First-principles data

HSE12s+SOC run on TaPd5 (#65), biaxially strained by +0.8% in the (010) plane finished: theoretical energy gap = 0.0 eV